- Al2O3, primary knock-on oxygen atom, corundum structure, bonded to 4 Al, 190-atom cell at 0 K, kicked along [0.96 -1 0.04 0.74], 29° from pointing at a bonded neighbour, on a line that passes 0.8 Å from the O atom 2.6 Å ahead: r2SCAN molecular dynamics farthest excursion of the struck atom (after a recoil of 11.9 eV) 1.01 Å, farthest excursion of the struck atom (after a recoil of 17.2 eV) 1.27 Å, farthest excursion of the struck atom (after a recoil of 20.6 eV) 1.44 Å, farthest excursion of the struck atom (after a recoil of 24.8 eV) 1.69 Å, farthest excursion of the struck atom (after a recoil of 29.7 eV) 2.05 Å, farthest excursion of the struck atom (after a recoil of 35.7 eV) 2.47 Å
- bare bixbyite In2O3(111), reaction InCl3(PEt3)* + PEt3(g) → InCl3(PEt3)2* at a top In atom (originally bonded to 5 O), 1.78 nm² cell: RPBE//r2SCAN+rVV10 (remark: not checked against measurements; a state may be metastable) reaction energy of the ligand's uptake 0.59 eV
- gaseous PtOCl2⁻, anion of: dichlorooxoplatinum: ωB97M-V//ωB97X-D3(BJ) ground-state spin multiplicity 2
- hydroxylated monoclinic ZrO2(-111) surface with a bridging OH density of 4.5 nm⁻², reaction (O)2Zr(C5H5)(NMe2)* + H2O → (O)2Zr(C5H5)(OH)* + HNMe2 (co-reactant's ligand exchange; following O-H* + ZrCp(NMe2)3 → O-Zr(C5H5)(NMe2)2* + HNMe2 and then O-H* + O-Zr(C5H5)(NMe2)2* → (O)2Zr(C5H5)(NMe2)* + HNMe2; the grafted Zr is bonded to three O of the surface), 1.33 nm² cell: rev-vdW-DF2//r2SCAN+rVV10 (remark: r2SCAN+rVV10 missed its lab check on barriers) activation barrier (from the adsorbed state) 0.77 eV, transition-state energy (relative to the separated reactants) -0.23 eV, reverse barrier (from the adsorbed products) 1.32 eV, overall barrier (largest rise from any state to a later one, desorption included) 1.17 eV
- amorphous MoO3 with 4.1 OH/nm² (model of the native oxide on Mo), reaction Ru(dmbd)(CO)3 → Ru(dmbd)(CO)2* + CO (Ru(dmbd)(CO)3 = tricarbonyl(2,3-dimethylbutadiene)ruthenium), 1.46 nm² cell: r2SCAN+rVV10 (remark: not checked against measurements; one patch of a glass that a learned potential made) reaction energy (from the separated reactants to the adsorbed products) -0.10 eV, reaction energy (from the separated reactants to the separated products) 0.12 eV, desorption energy of the gaseous product 0.21 eV
- gas-phase dissociative electron attachment e⁻ + GeMe3Br → GeMe2Br + CH3⁻: B2GP-PLYP-D3(BJ)//ωB97X-D3(BJ) (remark: not checked against measurements) thermochemical threshold energy at 0 K 3.39 eV
- (100) surface of HfF4 with one extra HfF4 unit, reaction Hf* + 4 F* + 4 Hhfac(g) → Hf(hfac)4(g) + 4 HF(g) at the added Hf atom (originally bonded to 6 F), 1.52 nm² cell: r2SCAN+rVV10 (remark: this method missed its lab check on which materials etch) overall reaction energy per atom removed 1.39 eV
- amorphous In-Ga-Zn oxide (In:Ga:Zn = 2:1:3), O atom (bonded to 1 In, 1 Ga and 1 Zn; 3.29 Å from the defect) at interstitial H (charge -1; as a hydroxyl; nearest metals Ga at 2.4 Å, Zn at 2.5 Å, Zn at 2.5 Å, In at 2.5 Å and Zn at 2.6 Å): r2SCAN meta-GGA (remark: such values missed their lab check; a learned potential made the glass; it may ionize in a larger cell; metals trap two of the electrons, and in HSE06 such forms are almost never as stable as charge +1; includes a lasting rearrangement of the glass) quadrupole coupling C_Q of ¹⁷O 4.14 MHz, field-gradient asymmetry η 0.66
- amorphous ternary oxide containing indium and gallium in a mole ratio of 1 to 5, O atom (bonded to 2 In and 2 Ga; 3.95 Å from the defect) at interstitial H (charge -1; as a hydroxyl; nearest metals Ga at 2.4 Å, Ga at 2.7 Å, In at 2.7 Å, Ga at 2.9 Å and Ga at 3.6 Å): HSE06 on r2SCAN geometries (remark: such values missed their lab check; a learned potential made the glass; metals trap two of the electrons, and in HSE06 such forms are almost never as stable as charge +1; includes a lasting rearrangement of the glass; the sign means little, as η is near 1) quadrupole coupling C_Q of ¹⁷O -4.29 MHz
- C11b WSi2: r2SCAN + Boltzmann transport (remark: this method missed its lab check) phonon-limited resistivity at 373 K (along a) 16.8 μΩ cm, phonon-limited resistivity at 373 K (along c) 11.2 μΩ cm, phonon-limited resistivity at 373 K (averaged over directions) 14.4 μΩ cm
- interstitial H in amorphous In-Ga-Zn oxide (In:Ga:Zn = 2:2:1), 168-atom sample no. 7, Fermi level at the conduction band minimum, against ½H2: DD-PBE0 (remark: a learned potential made the glass; the activation energy is too high, to judge by measurements) lowest formation energy plus long-range migration barrier (charge +1) 0.74 eV
- amorphous ternary oxide containing indium and zinc in a mole ratio of 1 to 1, O atom (neighbours Zn at 1.93 Å (which has 5 O), Zn at 1.98 Å (4 O), Zn at 2.01 Å (4 O), In at 2.25 Å (6 O)), defect-free, quenched sample 3, 1 eV broadening, energy scale calibrated to ZnO's measured peak: LAK with a full core hole on r2SCAN geometries (remark: such values missed their lab check; a learned potential made the glass) onset of the O K-edge absorption (where the cross-section reaches 0.25 Mb) 531.87 eV, centroid of the O K-edge absorption (over 528 to 548 eV) 538.47 eV, peak energy of the O K-edge absorption (1st of 3 peaks) 534.1 eV, peak energy of the O K-edge absorption (2nd of 3 peaks) 537.6 eV, peak energy of the O K-edge absorption (3rd of 3 peaks) 547.3 eV
- the aqueous conversion of [Pb(OH)(H2O)4]⁺ (square pyramidal, singlet) to [Pb(OH)(H2O)3]⁺ (seesaw, singlet), balanced by liquid water: ωB97M-V/SMD//B3LYP-D4 with 12 explicit outer waters and a learned potential's vibrations (remark: not checked against measurements; unsure by about 10 kJ/mol) standard Gibbs energy change at 25 °C 4.0 kJ/mol
- the aqueous reaction CH3COOH + Si(OH)(OSiH3)3 → Si(OH)(OSiH3)2(OC(O)(CH3)) + SiH3(OH), undissociated molecules at 1 mol/L in pure water, no explicit solvent: PBE0-D3(BJ)/SMD//B3LYP-D4 (remark: checked against only a few measurements) Gibbs energy of reaction at 25 °C 29.9 kJ/mol
- the gas-phase dissociative ionization e⁻ + Te(NMe2)(OH) → Te(NMe2)⁺ + OH + 2 e⁻: r2SCAN-D4//ωB97X-D3(BJ) (remark: not checked against measurements) thermochemical threshold energy at 0 K 10.04 eV
- aqueous cleavage of the B-O bond of [B(OH)2F-OSiH3]⁻ (a cluster model of borosilicate glass) by water, 3 further explicit waters, in pure water, dissociative path: ωB97M-V/SMD//B3LYP-D4 (remark: this method missed its lab check) Gibbs energy of the reactant complex relative to the separated reactants (25 °C) 9.1 kJ/mol, Gibbs energy of the first transition state relative to the separated reactants (B-O breaks, 25 °C) 64.5 kJ/mol, Gibbs energy of the intermediate relative to the separated reactants (with the bond broken and nothing in its place, 25 °C) 42.0 kJ/mol, Gibbs energy of the second transition state relative to the separated reactants (B-O forms, 25 °C) 62.1 kJ/mol, Gibbs energy of the product complex relative to the separated reactants (25 °C) 18.3 kJ/mol